a shorted capacitor of wurtzite Al0.67Sc0.33N (0001) between Pt(111) electrodes, 8 cation planes thick, ordered alloy with zigzag chains of the rarer cation, fcc Pt strained to fit the film, single domain, with 1/3 O added for each outermost cation at its top interface, polarized toward the top interface, at the interface that the polarization points toward by r2SCAN+rVV10 (remark: not checked against measurements; an interface reacted) => maximum vertical offset Δz of the film's O from its outermost cations (positive toward the electrode) -0.69 Å
ferroelectric Pca2_1 HfO2(111) film sandwiched between Ru(0001) electrodes under short-circuit conditions, 6 cation planes thick, hcp Ru strained to fit the film, abrupt single-domain model, polarization counted from cubic fluorite, with 1/2 O removed and 1/2 F added for each outermost cation at its top interface, polarized toward the top interface, at the interface that the polarization points toward by r2SCAN+rVV10 (remark: not checked against measurements) => maximum vertical offset Δz of the film's O from its outermost cations (positive toward the electrode) 0.72 Å